Computed values

| Formula | Symmetry | System | Method | Remark | Result |
|---|---|---|---|---|---|
| Ti3Ag3S8 | R-3m | - | r2SCAN meta-GGA | - | volume per atom 20 Å^3/atom |
| Ti8Si2CN3 | Cm | - | r2SCAN meta-GGA | - | mass density 4.784 g/cm^3; average nearest-neighbor distance ⟨dNN⟩ 2.147 Å; lattice parameter along the a axis 10.19 Å; b 3.144 Å; c 10.68 Å; ∠(a, c) of the conventional cell 90.15 degrees |
| trigonal BiF3 | - | - | PBEsol+D3 | - | calculated lowest direct bandgap 5.227 eV |
| Ti2NbSn | Fm-3m | substitutional In impurity at the Sn site, 1 in 8 | PET-OMAD-S (machine-learned potential) | - | substitution energy E_sub 0.6 eV |
| Mg3N2 | P63/mmc | C substituting for N (5-fold site), 1 in 28 | HSE06 hybrid DFT | - | calculated occupied-unoccupied gap 1.147 eV; net spin magnetic moment per cell 1 μ_B; largest atomic spin magnetic moment 0.353 μ_B |
| Ru4Ir | P-6m2 | - | WC | - | near-Fermi-level density of states (DOS, window half-width ≈ 0.4 eV) 0.841 states/eV per atom |
| InGaSe2 | P3m1 | nanosheet, 2 layers | DFT-LDA | - | hole effective mass mh* harmonically averaged over directions 2.732 m_0 |
| (101)-oriented Mg4HfAg5 surface | P4/mmm | 12.5 Å film | r2SCAN+SOC | - | calculated bandgap 0.0 eV |
| V5Cu | Cmmm | - | HISS | - | calculated bandgap 0.0 eV |
| (100)-oriented GaAlP2 surface | C2/m | 19.3 Å film | HSE12s | - | EA 3.8 eV |
| MgCu4In | F-43m | substitutional Ag impurity at the Cu site, 1 in 16 | r2SCAN meta-GGA | - | near-Fermi-level density of states (DOS, window half-width ≈ 0.4 eV) 0.381 states/eV per atom |
| (100)-oriented Rb5Cl4I surface | I4/mmm | 9.6 Å film | WC | - | ionization potential (IP) 4.4 eV |
| Ru7Co | P-6m2 | - | MACE-MPA-0 (machine-learned potential) | - | shear modulus (VRH average) 192.1 GPa; E_Hill 480.7 GPa; single-crystal elastic constant C11 619.6 GPa; single-crystal elastic constant C12 186.0 GPa; single-crystal elastic constant C13 176.6 GPa; single-crystal elastic constant C33 579.3 GPa |
| HgGaAlS3Se | P1 | neutral Se-on-Hg antisite defect, 35-atom cell, from the pure elements | r2SCAN+rVV10 | - | ΔEf 2.0 eV |
| Pd8ZnIn2 | - | (110) film, about 12 Å thick (on the ordered crystal's own axes), with Tl for the outermost In | HSE06 hybrid DFT | - | vacuum work function 4.4 eV |
| Al3B2P4As | Cm | - | r2SCAN+D3(BJ) | doubtful | electron effective mass m* 0.37 m_0 |